According to RPBE, the L10 NiFe(101) surface (P4/mmm) (film thickness 6.1 Å) has a total magnetic moment per atom of 1.72 Bohr magnetons per atom.

At the HSE06@PBE level, Zn2SSe (P3m1) shows a calculated direct band gap of 2.643 eV.